Computed values

Within HSE06 + transition-state theory with r²SCAN prefactors, interstitial H in amorphous In-Hf oxide (In:Hf = 5:1) (remark: a learned potential made the glass; the activation energy is too high, to judge by measurements on In-Ga-Zn oxides) is found to have a sample-to-sample spread (σ) of the diffusion activation energy E_a, q = +1, over 100–400 °C of 0.22 eV.